| Formula | System | Functional | Remark | IR intensity per cell from the dynamic dipole normal to the surface [km/mol] |
|---|---|---|---|---|
| α-cristobalite SiO2(101) with 4.9 single silanols per nm² | band of the wag of CH2 bonded to C and N (mixed with the umbrella of CH3 bonded to C; 3 modes per cell) at the reacting site after the step O-H* + Hf(NEtMe)4 → O-Hf(NEtMe)3* + HNEtMe, 1.6 nm² cell | rev-vdW-DF2 | not checked against measurements; the product may have lower forms | 3.3 |
| dimerized Si(100)-(2×1) slab with one Si–NH<sub>2</sub> and one Si–H bond per dimer (all Si–NH<sub>2</sub> on the same side of the row) | band of the Si-N stretch of NH bonded to Mo and Si (mixed with the Mo-N stretch of NH bonded to Mo and Si; motion of the slab's own bonds; one mode per cell) at the reacting site after the step N-H* + MoO2Cl2 → N-MoO2Cl* + HCl, lateral cell size 1.2 nm² | r2SCAN+rVV10 | not checked against measurements; this method's intensities are noisy on Si and Ge, and weak ones by twofold or more; the product may have lower forms | 0.0 |